crystal  space group  functional  lowest optical phonon at the zone centre (negative if imaginary) [cm⁻¹]
SnHfGe2  R3m  PET-OMAD-S (machine-learned potential)  -65.69